a bilayer of WSSe (S-W-Se from the bottom) on MoSSe (Se-Mo-S from the bottom) with its upper layer shifted 1/6 of the cell's long diagonal from AbA AbA stacking (sites lettered from the bottom, anions in capitals, strained to a common lattice, AbA BcB is at 1/3) was studied in r²SCAN+rVV10 (remark: not checked against measurements), where its energy relative to AbA BcB stacking equals 46.01 meV per unit cell, its interlayer spacing between the facing atomic planes equals 3.446 Å and its electrostatic potential step (vacuum above minus below) equals -11.4 mV.
Within rev-vdW-DF2, a 0°-aligned WS2 homobilayer with a lateral offset midway between those of AbA BcB and AbA CaC stacking (at +1% biaxial strain, sites lettered from the bottom, anions in capitals) (remark: not checked against measurements; sensitive to the choice of valence shells) is found to have an energy relative to AbA BcB stacking of 15.94 meV per unit cell and an interlayer spacing between the facing atomic planes of 3.152 Å.
a bilayer of H-WSTe (Te-W-S from the bottom) on MoSe2 with its upper layer shifted 5/6 of the cell's long diagonal from AbA AbA stacking (sites lettered from the bottom, anions in capitals, strained to a common lattice, AbA BcB is at 1/3) was studied in r²SCAN+rVV10 (remark: not checked against measurements), where its energy relative to AbA BcB stacking equals 36.67 meV per unit cell, its interlayer spacing between the facing atomic planes equals 3.794 Å and its electrostatic potential step (vacuum above minus below) equals -1344.2 mV.
a 0°-aligned WSe2 homobilayer with a lateral offset midway between those of AbA BcB and AbA CaC stacking (at +1% biaxial strain, sites lettered from the bottom, anions in capitals) was studied in HSE06-D3(BJ) on r²SCAN+rVV10 geometries (remark: not checked against measurements; sensitive to the layer spacing, which this method didn't relax), where its energy relative to AbA BcB stacking equals 30.34 meV per unit cell.
Within RPA@PBEsol on r²SCAN+rVV10 geometries, a parallel bilayer of H-MoTe2 midway between AbA BcB and AbA CaC stacking (sites lettered from the bottom, anions in capitals) (remark: not checked against measurements; sensitive to the layer spacing, which this method didn't relax) is found to have an energy relative to AbA BcB stacking of 19.84 meV per unit cell.
a parallel bilayer of MoSe2 on WSe2 midway between AbA BcB and AbA CaC stacking (sites lettered from the bottom, anions in capitals, strained to a common lattice) was studied in rev-vdW-DF2 in Quantum ESPRESSO on VASP's geometries (remark: not checked against measurements; sensitive to the choice of valence shells), where its energy relative to AbA BcB stacking equals 14.58 meV per unit cell.
a bilayer of WSSe (Se-W-S from the bottom) on WSSe (S-W-Se from the bottom) in AbA AbA stacking (sites lettered from the bottom, anions in capitals) was studied in optB86b-vdW (remark: not checked against measurements; sensitive to the choice of valence shells), where its energy relative to AbA BcB stacking equals 63.75 meV per unit cell and its interlayer spacing between the facing atomic planes equals 3.809 Å.